Computed values

## w-AlN, Ca_Al–Zr_Al complex, charge +1, spin 1/2, about C1 symmetry, nucleus: Al with 4 N at 1.86 to 1.94 Å, 1.94 Å from the atom with the most spin
PBEsol on HSE06 geometries results
remark: the isotropic part lacks core polarization
²⁷Al isotropic hyperfine coupling constant: -14.6 MHz
²⁷Al dipolar hyperfine coupling b (A∥ = a_iso + 2b): 0.61 MHz

## α-Al2O3 (R-3c), Y_Al–Y_Al complex, charge +1, spin 1/2, about C1 symmetry, nucleus: Al with 6 O at 1.85 to 1.97 Å, 1.88 Å from the atom with the most spin
r2SCAN on HSE06 geometries results
remark: the isotropic part lacks core polarization
²⁷Al isotropic hyperfine coupling constant: -13.4 MHz
²⁷Al dipolar hyperfine coupling b (A∥ = a_iso + 2b): 0.63 MHz